First-principles data

| compound | system | theory | remark | depth of the Fermi level below the VBM (pristine host, same hole density, compensating jellium) [eV] |
|---|---|---|---|---|
| GaAs (F-43m) with Ge replacing 1.56% of the As atoms (3.4×10²⁰ cm⁻³) | periodic neutral impurities, r2SCAN lattice of the undoped host, spin-orbit coupling neglected | LAK on r2SCAN geometries | not checked against measurements | 0.141 |
| SiGe (F-43m) with Al replacing 1.56% of the Ge atoms (3.7×10²⁰ cm⁻³) | ordered alloy, neutral dopants in a periodic supercell, undoped r2SCAN lattice parameters, without SOC | LAK on r2SCAN geometries | not checked against measurements | 0.187 |